1. c-HfO2 (111) slab in vacuum (Fm-3m, 5 cation layers), at -1.5% biaxial strain, bare, held to its symmetry: LDA on r2SCAN+rVV10 geometries (remark: not checked against measurements) ΔE_bulk of the parent crystal at the same strain vs. the strain-free m-phase (P21/c) 166.2 meV per cation